Calculated properties

We ran DFT (r2SCAN) on an O atom (bonded to 2 Ga and 1 Zn; 3.40 Å from the defect) at interstitial H (charge +1; as a hydroxyl; nearest metals Ga at 2.3 Å, Ga at 2.5 Å, Ga at 2.5 Å, Ga at 2.7 Å and Zn at 2.8 Å) in amorphous Ga-Zn oxide (Ga:Zn = 2:1) (remark: not checked against measurements; a learned potential made the glass; includes a lasting rearrangement of the glass; without the cell's charged background, about 0.2 eV higher per unit of positive charge; with the core hole its sign may differ) and found that its initial-state O 1s binding-energy shift (relative to its element's mean in the defect-free film) is 0.09 eV and its initial-state O 1s binding-energy shift (relative to the same atom without the defect) is 0.08 eV.

When an O atom (bonded to 2 In and 2 Ga; 2.78 Å from the defect) at interstitial H (charge -1; as H on metal; nearest metals Ga at 1.8 Å, In at 2.0 Å, In at 2.7 Å, Ga at 3.2 Å and In at 3.4 Å) in amorphous oxide of In and Ga in the atomic ratio 1:2 is calculated with DFT (r2SCAN) (remark: not checked against measurements; a learned potential made the glass; usually not the lowest form at this charge; without the cell's charged background, about 0.2 eV higher per unit of positive charge; with the core hole its sign may differ), the initial-state O 1s binding-energy shift (relative to its element's mean in the defect-free film) is 0.67 eV and the initial-state O 1s binding-energy shift (relative to the same atom without the defect) is 0.03 eV.

We ran DFT (r2SCAN) on an O atom (bonded to 1 In and 2 Ga; 3.32 Å from the defect) at interstitial H (charge -1; as H on metal; nearest metals Ga at 1.6 Å, In at 2.5 Å, In at 2.8 Å, In at 3.0 Å and Ga at 3.2 Å) in amorphous oxide of In and Ga in the atomic ratio 2:1 (remark: not checked against measurements; a learned potential made the glass; usually not the lowest form at this charge; without the cell's charged background, about 0.2 eV higher per unit of positive charge; with the core hole its sign may differ) and found that its initial-state O 1s binding-energy shift (relative to its element's mean in the defect-free film) is 0.14 eV and its initial-state O 1s binding-energy shift (relative to the same atom without the defect) is 0.06 eV.

When an O atom (bonded to 3 In and 1 Ga; 3.02 Å from the defect) at an O vacancy holding two H (charge +2; as one H on metal and a hydroxyl; the missing O was bonded to 2 Ga and 1 Zn; nearest metals Ga at 1.8 Å, Zn at 1.9 Å, Ga at 2.8 Å, Ga at 3.2 Å and In at 3.5 Å) in In-Ga-Zn oxide (amorphous, 10:1:1 metal atomic ratio) is calculated with DFT (r2SCAN) (remark: not checked against measurements; a learned potential made the glass; without the cell's charged background, about 0.2 eV higher per unit of positive charge; with the core hole its sign may differ), the initial-state O 1s binding-energy shift (relative to its element's mean in the defect-free film) is 0.25 eV and the initial-state O 1s binding-energy shift (relative to the same atom without the defect) is 0.12 eV.